formula; symmetry; theory; lattice constant a [Å]; lattice constant c [Å]; density [g/cm³]; mean distance to the nearest neighbour [Å]; mean distance from Ni to its 6 nearest neighbours [Å]
CaAgNi4; I-4m2; r2SCAN; 4.888; 6.915; 7.692; 2.579; 2.444